Computed values

monoclinic SrPb₂O₂I₂ in C2/m
functional: DFT-r2SCAN
computed minimum vertical band gap: 2.951 eV